| crystal | symmetry | system | method | orientationally averaged effective hole mass (harmonic average) [m_0] |
|---|---|---|---|---|
| O6 Pb1 Sr2 Ti1 | R3 | with the lattice vectors of Sr₂ZrPbO₆ | LDA | 2.075 |
| Sr3HfZrO7 | I4mm | - | PBEsol | 1.358 |